We ran GGA-PBEsol on InAl4N5 (R-3m) ((0001) in-plane biaxial strain of +0.8%) and found that its lowest zone-center optical phonon frequency (negative if imaginary) is 117.4 1/cm, its mean κ_lat (T = 300 K) is 14.56 W/(m·K), its basal-plane (⊥ c) lattice thermal conductivity at T = 300 K is 17.00 W/(m·K), its c-axis lattice thermal conductivity at 300 K is 9.662 W/(m·K) and its direction-averaged lattice contribution to the thermal conductivity at 300 K with every element isotopically pure is 14.57 W/(m·K).